DFT results

- InGaZnO4 (amorphous, low density, 5.24 g/cm³), O atom (neighbours Ga at 1.82 Å (which has 4 O), Zn at 2.01 Å (4 O), Zn at 2.01 Å (4 O), Zn at 2.09 Å (4 O)), defect-free, quenched sample 4, 1 eV broadening, energy scale calibrated to ZnO's measured peak: r2SCAN with a full core hole (remark: not checked against measurements; a learned potential made the glass) peak cross-section of the O K-edge absorption (the only peak) 1.39 Mb
- amorphous In2O3 (a-In2O3), O atom (neighbours In at 2.14 Å (which has 5 O), In at 2.14 Å (5 O), In at 2.15 Å (5 O), In at 2.23 Å (5 O)), defect-free, quenched sample 4, 1 eV broadening, energy scale calibrated to ZnO's measured peak: r2SCAN with a full core hole (remark: not checked against measurements; a learned potential made the glass) peak cross-section of the O K-edge absorption (1st of 2 peaks) 1.06 Mb, peak cross-section of the O K-edge absorption (2nd of 2 peaks) 0.98 Mb
- amorphous In-Ga-Zn oxide (In:Ga:Zn = 5:1:6), O atom (neighbours Zn at 1.94 Å (which has 4 O), In at 2.16 Å (6 O), In at 2.20 Å (5 O)), defect-free, quenched sample 1, 1 eV broadening, energy scale calibrated to ZnO's measured peak: r2SCAN with a full core hole (remark: not checked against measurements; a learned potential made the glass) peak cross-section of the O K-edge absorption (1st of 4 peaks) 0.98 Mb, peak cross-section of the O K-edge absorption (2nd of 4 peaks) 0.60 Mb, peak cross-section of the O K-edge absorption (3rd of 4 peaks) 0.64 Mb, peak cross-section of the O K-edge absorption (4th of 4 peaks) 0.46 Mb
- non-crystalline In–Ga–Zn oxide with [In]:[Ga]:[Zn] = 2:1:2, O atom (neighbours In at 2.13 Å (which has 5 O), In at 2.20 Å (6 O), In at 2.22 Å (5 O), In at 2.52 Å (6 O); 2.34 Å from the defect) at an O vacancy (charge +2; the missing O was bonded to 3 In and 1 Zn; nearest metals In at 2.1 Å, Zn at 2.1 Å, In at 2.3 Å, In at 2.7 Å and In at 3.3 Å), 1 eV broadening, energy scale calibrated to ZnO's measured peak: LAK with a full core hole on r2SCAN geometries (remark: not checked against measurements; a learned potential made the glass) peak cross-section of the O K-edge absorption (1st of 4 peaks) 0.94 Mb, peak cross-section of the O K-edge absorption (2nd of 4 peaks) 0.61 Mb, peak cross-section of the O K-edge absorption (3rd of 4 peaks) 0.80 Mb, peak cross-section of the O K-edge absorption (4th of 4 peaks) 0.37 Mb